Task: estimate the r²SCAN+rVV10 result for Cs$_{3}$CuTeS$_{9}$ [Cmce].
Answer: mean Bader charge (Cs) 0.82 e, mean Bader charge (Cu) 0.50 e, mean Bader charge (Te) 1.09 e and mean Bader charge (S) -0.45 e